Fe$_{7}$B$_{3}$ (No. 186), neutral Fe vacancy defect (site 1 of 3), 40-atom cell
functional: hybrid DFT (HSE06)
N(E) within ~0.4 eV of E$_{F}$: 0.279 states/eV per atom
degree of spin polarisation around E$_{F}$: -32.42 %
total spin magnetic moment of the cell: 67.99 μ_B
highest spin moment of any atom: 2.893 μ_B

PdPt$_{4}$MnAs (No. 123)
functional: DFT (LDA)
N(E) within ~0.4 eV of E$_{F}$: 0.451 states/eV per atom
degree of spin polarisation around E$_{F}$: 39.59 %
highest spin moment of any atom: 3.774 μ_B

VMg$_{2}$O$_{4}$ (No. 227), P-for-O substitution, 1 in 16
functional: DFT-PBEsol
N(E) within ~0.4 eV of E$_{F}$: 0.294 states/eV per atom
degree of spin polarisation around E$_{F}$: 95.81 %
total spin magnetic moment of the cell: 3 μ_B
highest spin moment of any atom: 0.955 μ_B

Cu$_{3}$CoY$_{4}$ (No. 25)
functional: HSE12s
N(E) within ~0.4 eV of E$_{F}$: 0.685 states/eV per atom

Al$_{6}$Cu$_{2}$Mo$_{3}$Nb (No. 156)
functional: DFT (r2SCAN)
N(E) within ~0.4 eV of E$_{F}$: 0.413 states/eV per atom
mixing enthalpy with respect to P63/mmc Nb$_{2}$CuAl$_{3}$ and P63/mmc Mo$_{2}$CuAl$_{3}$: -7.330 meV atom⁻¹

AuFe$_{2}$Hf$_{5}$ (No. 140), neutral Fe vacancy defect, 32-atom cell
functional: AM05
N(E) within ~0.4 eV of E$_{F}$: 0.938 states/eV per atom

Ga$_{4}$Zn$_{3}$Ca$_{2}$Si (No. 115), neutral Ga-on-Zn antisite (4-fold site), 30-atom cell
functional: GAM
N(E) within ~0.4 eV of E$_{F}$: 0.261 states/eV per atom

NbCo5Al4 (P4/mmm)
functional: MS1
N(E) within ~0.4 eV of E$_{F}$: 0.374 states/eV per atom

Y5Bi4Te (I4/m), neutral Y-on-Bi antisite, 30-atom cell
functional: DFT (r2SCAN)
N(E) within ~0.4 eV of E$_{F}$: 0.447 states/eV per atom

ZnAuGe (No. 216), Ag-for-Au substitution, 1 in 8
functional: DFT (r2SCAN)
N(E) within ~0.4 eV of E$_{F}$: 0.269 states/eV per atom

Al$_{4}$B$_{4}$N$_{7}$P (No. 6), Si-for-B substitution (site 3 of 4), 12.5% Si
functional: revTPSS
remark: doubtful: the k-mesh, or the interpolation on it, may be too coarse
N(E) within ~0.4 eV of E$_{F}$: 0.027 states/eV per atom

Ti$_{6}$ZrHfGe$_{4}$ (No. 38)
functional: DFT (r2SCAN)
N(E) within ~0.4 eV of E$_{F}$: 0.928 states/eV per atom
mixing enthalpy with respect to I4mm ZrTi$_{3}$Ge$_{2}$ and I4mm HfTi$_{3}$Ge$_{2}$: 0.226 meV atom⁻¹